First-principles data

Formula  Symmetry  Functional  Result
HfMn  Pm-3m  r2SCAN meta-GGA  magnetization 0.78 T; spin polarisation at the Fermi level -59 %
Pt₉Si₂Sb  No. 123  r2SCAN meta-GGA  Si-site Vzz -0.56 ×10²¹ V/m²; ηQ(Si) 0.00; Sb-site Vzz 6.11 ×10²¹ V/m²; ηQ(Sb) 0.00; absolute value of eQV_zz/h at the antimony nucleus 80.3 MHz; highest zero-field quadrupole resonance frequency of the Sb nuclei 24.1 MHz
Y4Ag  I4/mmm  r2SCAN meta-GGA  slope of ln(magnetic moment) vs. ln(volume) 0.05; B 46.0 GPa
HfScSr₂As₄  No. 10  r2SCAN+rVV10  ε2 at 0.5 eV excluding the intraband (Drude) term 15; ε2 at 0.75 eV excluding the intraband (Drude) term 16; ε2 at 1 eV excluding the intraband (Drude) term 7.5; ε2 at 1.25 eV excluding the intraband (Drude) term 12; ε2 at 1.5 eV excluding the intraband (Drude) term 11; ε2 at 2 eV excluding the intraband (Drude) term 9.4